tetragonal InMg8 (I4/mmm), (301) facet by r²SCAN => electron work function 3.9 eV
TiRhAs (Pnma), (013) surface by r²SCAN => electron work function 4.2 eV
tetragonal NaSi4Y (I-4m2), (110) facet by r²SCAN => electron work function 3.8 eV
tetragonal Mn2B (I4/mcm), (103) surface by r²SCAN => electron work function 4.5 eV
Cu2MnSn (Fm-3m), (211) surface by r²SCAN => electron work function 4.3 eV
tetragonal GaHf2 (I4/mcm), (332) facet by r²SCAN => electron work function 4.2 eV
tetragonal HfSiSe (hafnium silicon selenide) (P4/nmm), (001) facet by r2SCAN+rVV10 => electron work function 4.8 eV
cubic CdOsSc2 (Fm-3m), (110) facet by r²SCAN => electron work function 4.0 eV
hexagonal BLuPt2 (P6_222), (10-11) facet by r²SCAN => electron work function 3.4 eV
tetragonal HfIn3Mg2 (P4/mmm), (102) facet by r²SCAN => electron work function 3.9 eV
TiNbB3 (Cmcm), (010) surface by r²SCAN => electron work function 4.2 eV
cubic BSc3Tl (Pm-3m), (210) facet by GGA-PBEsol => electron work function 3.2 eV